Relaxed structures from a DFT study of RuCp2 adsorbed on GaN(10-10), with one NH2 on each top Ga and one H on each top N

They can include metastable forms and reference structures, such as a clean host or a free molecule. Learned potentials proposed many of the starting structures, and made any amorphous part.

A slab (C10Ga48H46N60Ru), relaxed in r2SCAN+rVV10 with the first 72 atoms held:
165
Lattice="10.8451 0 0 -4.9375 9.0948 0 0 0 35" pbc="T T F"
H 2.153 0.94 5
H 4.947 2.454 5.001
H 7.739 3.969 5
H -0.313 5.485 5.001
H 2.476 7.003 5
H 5.271 8.517 5.001
H 4.32 0.944 5.148
H 7.113 2.458 5.148
H -0.94 3.975 5.149
H 1.854 5.49 5.149
H 4.644 7.007 5.148
H -3.407 8.523 5.148
N 1.445 0.383 5.471
N 4.237 1.899 5.471
N 7.03 3.414 5.471
N -1.023 4.93 5.472
N 1.769 6.446 5.472
N 4.561 7.962 5.471
H 8.385 1.216 6.479
H 0.332 2.733 6.479
H 3.125 4.248 6.479
H 5.918 5.764 6.479
H -2.135 7.279 6.479
H 0.656 8.796 6.479
Ga 1.394 0.711 7.309
Ga 4.186 2.227 7.309
Ga 6.979 3.743 7.309
Ga -1.074 5.258 7.309
Ga 1.718 6.775 7.31
Ga 4.51 8.29 7.309
N 8.537 0.934 7.448
N 0.484 2.45 7.448
N 3.276 3.966 7.448
N 6.068 5.481 7.448
N -1.985 6.997 7.448
N 0.807 8.513 7.448
Ga 6.809 0.778 8.312
N 3.084 0.95 8.274
Ga -1.244 2.294 8.312
N 5.876 2.466 8.274
Ga 1.548 3.81 8.312
N 8.668 3.982 8.274
Ga 4.341 5.326 8.312
N 0.615 5.498 8.275
Ga -3.712 6.841 8.312
N 3.407 7.013 8.274
Ga -0.92 8.357 8.312
N 6.199 8.529 8.274
N 7.122 0.198 10.128
Ga 2.789 1.514 10.105
N -0.93 1.714 10.127
Ga 5.582 3.03 10.106
N 1.862 3.23 10.127
Ga 8.374 4.546 10.106
N 4.654 4.745 10.127
Ga 0.321 6.062 10.106
N -3.399 6.261 10.127
Ga 3.113 7.577 10.106
N -0.607 7.777 10.128
Ga 5.905 9.093 10.105
Ga 5.421 0.001 11.048
N 1.697 0.198 11.031
Ga 8.213 1.517 11.047
N 4.489 1.714 11.031
Ga 0.16 3.033 11.048
N 7.282 3.229 11.032
Ga 2.952 4.549 11.048
N -0.771 4.745 11.031
Ga 5.745 6.064 11.048
N 2.021 6.261 11.031
Ga -2.309 7.58 11.048
N 4.813 7.777 11.031
Ga 1.395 0.76 12.863
N 8.516 0.955 12.876
Ga 4.188 2.276 12.863
N 0.463 2.47 12.877
Ga 6.979 3.791 12.864
N 3.257 3.987 12.876
Ga -1.074 5.306 12.863
N 6.048 5.502 12.876
Ga 1.719 6.823 12.863
N -2.006 7.017 12.876
Ga 4.51 8.339 12.863
N 0.788 8.534 12.876
Ga 6.817 0.757 13.8
N 3.098 0.956 13.784
Ga 9.607 2.272 13.8
N 5.889 2.472 13.789
Ga 1.556 3.788 13.797
N -2.164 3.987 13.786
Ga 4.348 5.304 13.799
N 0.629 5.502 13.782
Ga 7.139 6.82 13.798
N 3.421 7.019 13.785
Ga -0.913 8.335 13.796
N -4.633 8.535 13.785
Ga -0.008 0.02 15.603
N 7.112 0.197 15.629
Ga 2.785 1.532 15.602
N 9.903 1.712 15.628
Ga 5.577 3.05 15.608
N 1.855 3.226 15.624
Ga -2.477 4.566 15.605
N 4.645 4.742 15.627
Ga 0.315 6.08 15.599
N 7.435 6.257 15.625
Ga 3.107 7.6 15.603
N -0.617 7.772 15.622
N 1.718 0.174 16.48
N 4.511 1.688 16.488
N 7.303 3.208 16.491
N -0.748 4.72 16.482
N 2.041 6.238 16.479
N 4.832 7.757 16.483
Ga 8.22 1.48 16.597
Ga 0.171 2.992 16.587
Ga 2.957 4.511 16.584
Ga 5.749 6.03 16.587
Ga -2.304 7.543 16.584
Ga 0.489 9.052 16.589
H 1.536 0.549 17.418
H 4.326 2.052 17.428
H 7.126 3.583 17.43
H -0.926 5.105 17.417
H 1.863 6.606 17.419
H 4.655 8.124 17.424
N 8.517 0.829 18.342
N 0.489 2.311 18.317
N 3.273 3.878 18.335
N 6.057 5.376 18.33
N -1.998 6.865 18.317
N 0.789 8.369 18.323
H 0.099 7.65 18.535
H 7.812 0.125 18.559
H -0.259 1.667 18.574
H 2.593 3.163 18.587
H 5.343 4.692 18.578
H -2.734 6.207 18.569
H 0.518 3.018 19.044
H 3.2 4.597 19.047
H 8.434 1.532 19.074
H 6.039 6.081 19.06
H -1.965 7.563 19.052
H 0.706 9.056 19.065
H 5.936 2.259 19.335
H -1.75 4.024 19.41
C 5.93 2.216 20.415
C -1.766 3.992 20.489
H 7.009 0.3 20.882
H -0.686 2.085 20.974
H 4.843 4.09 20.961
H -2.851 5.876 21.019
C 6.498 1.185 21.231
C -1.203 2.969 21.316
C 5.352 3.194 21.278
C -2.351 4.977 21.342
Ru 7.494 3.068 21.662
C 6.267 1.531 22.598
C 5.562 2.773 22.627
C -1.442 3.324 22.679
C -2.151 4.564 22.695
H 6.57 0.953 23.457
H -1.136 2.757 23.544
H 5.239 3.299 23.512
H -2.474 5.098 23.575

A slab (C10Ga48H46N60Ru), relaxed in r2SCAN+rVV10 with the first 72 atoms held:
165
Lattice="10.8451 0 0 -4.9375 9.0948 0 0 0 35" pbc="T T F"
H 2.153 0.94 5
H 4.947 2.454 5.001
H 7.739 3.969 5
H -0.313 5.485 5.001
H 2.476 7.003 5
H 5.271 8.517 5.001
H 4.32 0.944 5.148
H 7.113 2.458 5.148
H -0.94 3.975 5.149
H 1.854 5.49 5.149
H 4.644 7.007 5.148
H -3.407 8.523 5.148
N 1.445 0.383 5.471
N 4.237 1.899 5.471
N 7.03 3.414 5.471
N -1.023 4.93 5.472
N 1.769 6.446 5.472
N 4.561 7.962 5.471
H 8.385 1.216 6.479
H 0.332 2.733 6.479
H 3.125 4.248 6.479
H 5.918 5.764 6.479
H -2.135 7.279 6.479
H 0.656 8.796 6.479
Ga 1.394 0.711 7.309
Ga 4.186 2.227 7.309
Ga 6.979 3.743 7.309
Ga -1.074 5.258 7.309
Ga 1.718 6.775 7.31
Ga 4.51 8.29 7.309
N 8.537 0.934 7.448
N 0.484 2.45 7.448
N 3.276 3.966 7.448
N 6.068 5.481 7.448
N -1.985 6.997 7.448
N 0.807 8.513 7.448
Ga 6.809 0.778 8.312
N 3.084 0.95 8.274
Ga -1.244 2.294 8.312
N 5.876 2.466 8.274
Ga 1.548 3.81 8.312
N 8.668 3.982 8.274
Ga 4.341 5.326 8.312
N 0.615 5.498 8.275
Ga -3.712 6.841 8.312
N 3.407 7.013 8.274
Ga -0.92 8.357 8.312
N 6.199 8.529 8.274
N 7.122 0.198 10.128
Ga 2.789 1.514 10.105
N -0.93 1.714 10.127
Ga 5.582 3.03 10.106
N 1.862 3.23 10.127
Ga 8.374 4.546 10.106
N 4.654 4.745 10.127
Ga 0.321 6.062 10.106
N -3.399 6.261 10.127
Ga 3.113 7.577 10.106
N -0.607 7.777 10.128
Ga 5.905 9.093 10.105
Ga 5.421 0.001 11.048
N 1.697 0.198 11.031
Ga 8.213 1.517 11.047
N 4.489 1.714 11.031
Ga 0.16 3.033 11.048
N 7.282 3.229 11.032
Ga 2.952 4.549 11.048
N -0.771 4.745 11.031
Ga 5.745 6.064 11.048
N 2.021 6.261 11.031
Ga -2.309 7.58 11.048
N 4.813 7.777 11.031
Ga 1.394 0.759 12.863
N 8.517 0.955 12.876
Ga 4.187 2.275 12.863
N 0.463 2.47 12.877
Ga 6.979 3.791 12.863
N 3.255 3.986 12.877
Ga -1.074 5.307 12.864
N 6.049 5.503 12.876
Ga 1.718 6.823 12.864
N -2.006 7.017 12.877
Ga 4.51 8.339 12.863
N 0.786 8.533 12.877
Ga 6.816 0.756 13.798
N 3.096 0.955 13.784
Ga 9.608 2.272 13.8
N 5.89 2.471 13.783
Ga 1.554 3.788 13.799
N -2.164 3.987 13.785
Ga 4.348 5.305 13.796
N 0.628 5.503 13.788
Ga 7.14 6.819 13.801
N 3.419 7.019 13.786
Ga -0.914 8.334 13.8
N -4.633 8.534 13.785
Ga -0.007 0.018 15.603
N 7.112 0.194 15.626
Ga 2.782 1.534 15.601
N 9.904 1.71 15.628
Ga 5.576 3.051 15.6
N 1.85 3.227 15.627
Ga -2.477 4.564 15.603
N 4.647 4.745 15.622
Ga 0.315 6.079 15.607
N 7.436 6.256 15.63
Ga 3.107 7.598 15.604
N -0.616 7.771 15.628
N 1.72 0.171 16.48
N 4.509 1.692 16.474
N 7.301 3.206 16.483
N -0.751 4.718 16.486
N 2.043 6.237 16.49
N 4.833 7.755 16.483
Ga 8.218 1.477 16.589
Ga 0.165 2.992 16.594
Ga 2.965 4.509 16.584
Ga 5.749 6.028 16.589
Ga -2.302 7.541 16.593
Ga 0.484 9.063 16.585
H 1.533 0.548 17.417
H 4.331 2.068 17.412
H 7.121 3.573 17.423
H -0.952 5.104 17.417
H 1.871 6.612 17.429
H 4.651 8.127 17.422
N 8.519 0.819 18.334
N 0.47 2.292 18.32
N 3.288 3.801 18.301
N 6.038 5.376 18.339
N -1.993 6.846 18.316
N 0.805 8.443 18.334
H 2.566 3.113 18.508
H 7.784 0.157 18.581
H -0.261 1.624 18.561
H 5.325 4.687 18.576
H -2.74 6.209 18.588
H 0.154 7.709 18.603
H 5.685 0.055 19.06
H 8.511 1.535 19.054
H 0.516 2.961 19.084
H 3.236 4.457 19.074
H 0.74 5.165 19.087
H 6 6.088 19.061
H -1.902 7.527 19.061
C 0.821 5.502 20.11
H 2.806 6.543 20.134
H 2.168 1.871 20.266
C 1.919 6.228 20.663
H -1.121 4.851 21.009
H 4.319 3.278 21.086
C -0.167 5.342 21.127
C 2.303 2.323 21.237
C 3.439 3.067 21.676
Ru 1.677 4.357 21.763
C 1.609 6.516 22.028
H 0.41 1.771 22.295
C 1.368 2.268 22.315
C 0.321 5.968 22.315
H 2.236 7.059 22.718
C 3.209 3.469 23.028
H -0.193 6.022 23.262
C 1.928 2.974 23.423
H 3.884 4.042 23.644
H 1.466 3.11 24.389

A slab (C10Ga48H46N60Ru), relaxed in r2SCAN+rVV10 with the first 72 atoms held:
165
Lattice="10.8451 0 0 -4.9375 9.0948 0 0 0 35" pbc="T T F"
H 2.153 0.94 5
H 4.947 2.454 5.001
H 7.739 3.969 5
H -0.313 5.485 5.001
H 2.476 7.003 5
H 5.271 8.517 5.001
H 4.32 0.944 5.148
H 7.113 2.458 5.148
H -0.94 3.975 5.149
H 1.854 5.49 5.149
H 4.644 7.007 5.148
H -3.407 8.523 5.148
N 1.445 0.383 5.471
N 4.237 1.899 5.471
N 7.03 3.414 5.471
N -1.023 4.93 5.472
N 1.769 6.446 5.472
N 4.561 7.962 5.471
H 8.385 1.216 6.479
H 0.332 2.733 6.479
H 3.125 4.248 6.479
H 5.918 5.764 6.479
H -2.135 7.279 6.479
H 0.656 8.796 6.479
Ga 1.394 0.711 7.309
Ga 4.186 2.227 7.309
Ga 6.979 3.743 7.309
Ga -1.074 5.258 7.309
Ga 1.718 6.775 7.31
Ga 4.51 8.29 7.309
N 8.537 0.934 7.448
N 0.484 2.45 7.448
N 3.276 3.966 7.448
N 6.068 5.481 7.448
N -1.985 6.997 7.448
N 0.807 8.513 7.448
Ga 6.809 0.778 8.312
N 3.084 0.95 8.274
Ga -1.244 2.294 8.312
N 5.876 2.466 8.274
Ga 1.548 3.81 8.312
N 8.668 3.982 8.274
Ga 4.341 5.326 8.312
N 0.615 5.498 8.275
Ga -3.712 6.841 8.312
N 3.407 7.013 8.274
Ga -0.92 8.357 8.312
N 6.199 8.529 8.274
N 7.122 0.198 10.128
Ga 2.789 1.514 10.105
N -0.93 1.714 10.127
Ga 5.582 3.03 10.106
N 1.862 3.23 10.127
Ga 8.374 4.546 10.106
N 4.654 4.745 10.127
Ga 0.321 6.062 10.106
N -3.399 6.261 10.127
Ga 3.113 7.577 10.106
N -0.607 7.777 10.128
Ga 5.905 9.093 10.105
Ga 5.421 0.001 11.048
N 1.697 0.198 11.031
Ga 8.213 1.517 11.047
N 4.489 1.714 11.031
Ga 0.16 3.033 11.048
N 7.282 3.229 11.032
Ga 2.952 4.549 11.048
N -0.771 4.745 11.031
Ga 5.745 6.064 11.048
N 2.021 6.261 11.031
Ga -2.309 7.58 11.048
N 4.813 7.777 11.031
Ga 1.395 0.759 12.864
N 8.517 0.955 12.875
Ga 4.186 2.275 12.863
N 0.464 2.47 12.877
Ga 6.979 3.791 12.863
N 3.255 3.986 12.877
Ga -1.074 5.306 12.863
N 6.047 5.502 12.876
Ga 1.718 6.822 12.863
N -2.006 7.018 12.877
Ga 4.511 8.339 12.863
N 0.786 8.534 12.877
Ga 6.817 0.757 13.796
N 3.096 0.956 13.788
Ga 9.608 2.272 13.799
N 5.888 2.471 13.785
Ga 1.555 3.788 13.8
N -2.165 3.986 13.783
Ga 4.347 5.303 13.799
N 0.628 5.503 13.783
Ga 7.139 6.819 13.799
N 3.421 7.019 13.784
Ga -0.915 8.335 13.8
N -4.633 8.534 13.785
Ga -0.007 0.017 15.604
N 7.116 0.196 15.623
Ga 2.782 1.532 15.607
N 9.905 1.709 15.627
Ga 5.576 3.05 15.602
N 1.852 3.224 15.628
Ga -2.477 4.565 15.601
N 4.642 4.741 15.627
Ga 0.314 6.081 15.601
N 7.433 6.257 15.626
Ga 3.107 7.596 15.601
N -0.619 7.775 15.629
N 1.718 0.17 16.489
N 4.511 1.69 16.487
N 7.302 3.206 16.483
N -0.751 4.72 16.476
N 2.04 6.237 16.479
N 4.832 7.753 16.483
Ga 8.22 1.48 16.587
Ga 0.164 2.996 16.589
Ga 2.954 4.511 16.588
Ga 5.749 6.025 16.589
Ga -2.305 7.536 16.595
Ga 0.496 9.057 16.584
H 1.52 0.556 17.42
H 4.341 2.066 17.425
H 7.12 3.578 17.421
H -0.938 5.099 17.411
H 1.859 6.614 17.416
H 4.653 8.122 17.423
N 8.516 0.827 18.336
N 0.469 2.309 18.313
N 3.274 3.874 18.335
N 6.048 5.367 18.334
N -2.003 6.809 18.307
N 0.812 8.368 18.313
H -2.731 6.131 18.53
H 0.074 7.704 18.538
H 7.804 0.14 18.578
H -0.268 1.661 18.584
H 2.608 3.15 18.595
H 5.315 4.702 18.582
H 3.296 0.567 19.021
H 8.481 1.541 19.057
H 0.553 2.988 19.061
H 3.22 4.58 19.062
H 6.045 6.081 19.055
H -1.958 7.45 19.094
H 0.785 9.048 19.067
C 3.124 0.802 20.061
H -0.15 6.393 20.188
H -3.832 9.013 20.455
H 4.954 1.971 20.605
C 1.966 0.459 20.821
C 4.007 1.544 20.901
C -0.277 6.746 21.199
H 1.61 7.88 21.596
H -2.283 5.919 21.745
Ru -1.215 8.649 21.752
C 0.651 7.53 21.948
C -1.412 6.492 22.027
C 2.133 0.991 22.136
C 3.394 1.661 22.186
H 1.428 0.906 22.949
H 3.807 2.171 23.042
C 0.093 7.755 23.244
C -1.183 7.113 23.293
H 0.552 8.312 24.046
H -1.854 7.099 24.138
